Simulation summary

compound, space group, method, remark, result
La5GeBi4, I4/m, r2SCAN+rVV10, -, V/N 35.1 Å³ per atom
KLi2Np3S8, R3m, r2SCAN+rVV10, -, dNN(Li–S) 2.41 Å; dNN(Np–S) 2.62 Å; dNN(K–S) 2.83 Å
gamma-MoC, P-6m2, r2SCAN, -, avg. Bader charge (Mo) 1.33 e; avg. Bader charge (C) -1.33 e
LaScMgSn2, I-4m2, r2SCAN, -, resistivity–mean free path product along the worst axis 43.7 ×10⁻¹⁶ Ω m²
Rb2ScV3F12, R-3m, r2SCAN+U, -, net magnetic moment μ 0.44 Bohr magnetons per atom
Sc2MgCoC, P4/mmm, r2SCAN, -, resistivity–mean free path product along the worst axis 65.6 ×10⁻¹⁶ Ω m²
C8H18N10S2, P-1, r2SCAN+rVV10 shifted to the HSE06 gap, -, "n(589 nm) at 34° from c 1.63; RI at 589 nm (vibration direction 17° from b) 1.75; n (λ = 589 nm, E at 37° to a) 2.16"
Ra2Sr2Sb2O, I4/mmm, r2SCAN+rVV10, -, electron occupation of the 5s subshell per antimony atom 1.8; occupied Sb 5s band center relative to the valence band maximum -7.89 eV; electron occupation of the 5p subshell per antimony atom 4.9; occupied Sb 5p band center relative to the valence band maximum -1.07 eV; electron occupation of the 2p subshell per oxygen atom 5.4; occupied O 2p band center relative to the valence band maximum -2.81 eV
PaCl3, Cmcm, r2SCAN+rVV10, -, net magnetic moment μ 0.00 Bohr magnetons per atom
CsHg5Cl11, C2/m, r2SCAN+rVV10 shifted to the HSE06 gap, -, direct optical absorption onset E_onset at 1 μm⁻¹ 4.32 eV; computed absorption threshold measured from the band-gap energy 0.40 eV; direct optical absorption onset E_onset at 10 μm⁻¹ 4.98 eV; coefficient of direct absorption for 589 nm light 0.00 per μm; ideal PCE at 0.5 μm absorber thickness (direct transitions only) 0.0 %
Zr6MoSb2, P-62m, r2SCAN, -, computed energy band gap 0.00 eV
LiNd3SiS7, P63, r2SCAN, 4f levels left out, computed energy band gap 2.22 eV
Sr4Ni, Cmce, r2SCAN+rVV10, -, optical reflectivity R at 450 nm 62 %; optical reflectivity R at 550 nm 62 %; optical reflectivity R at 633 nm 64 %; optical reflectivity R at 650 nm 64 %
MgH2P2O6·4H2O, P-1, r2SCAN+rVV10, -, E_above_hull 37 meV/atom; energy of cohesion 4.22 eV/atom; mass per unit volume 2.05 g cm⁻³
HfPt9Ga2, P4/mmm, r2SCAN, -, average Bader volume per Hf atom 11.1 Å³; average Bader volume per Pt atom 16.9 Å³; average Bader volume per Ga atom 10.5 Å³
Ca2GeS4, Fddd, HSE06, -, computed energy band gap 3.16 eV
LiP4N7, Pmn21, r2SCAN, -, E_above_hull 17 meV/atom; energy of cohesion 4.65 eV/atom; mass per unit volume 2.77 g cm⁻³
HfZr3N4, R-3m, r2SCAN, -, "optical dielectric constant (real part, 633 nm) -15; ε2 at 633 nm 1.5"
La8RhAg2, C2/m, r2SCAN, -, L* value 84; a* 0.00; CIELAB yellow-blue coordinate b* 5; chroma (C*ab) 5
RbKOsF6, P312, HSE06, -, computed energy band gap 2.29 eV
Y2ScAl3, P4/mmm, r2SCAN, -, avg. Im ε_inter for λ from 800 to 2500 nm 24
BiNi2Te2, R-3m, r2SCAN+rVV10, -, absolute value of eQV_zz/h at the nickel nucleus 2.15 MHz; highest zero-field quadrupole resonance frequency of the Ni nuclei 1.07 MHz; principal component of the electric field gradient at the tellurium site -2.21 ×10²¹ V/m²; Te-site field-gradient asymmetry parameter 0.00
FeGa2S4, I-4, r2SCAN, -, avg. Bader charge (Fe) 1.09 e; avg. Bader charge (Ga) 1.31 e; avg. Bader charge (S) -0.93 e
Ti12CoIn3, P4/mmm, r2SCAN, -, avg. Bader charge (Ti) 0.58 e; avg. Bader charge (Co) -1.90 e; avg. Bader charge (In) -1.69 e